DFT results

formula  symmetry  functional  remark  energy of mixing ΔE_mix (reference states: TiS and VS, both in space group P63/mmc) [meV/atom]
Ti2VS3  P6322  DFT (LDA)  doubtful: it includes the strain energy of another functional's geometry  5.010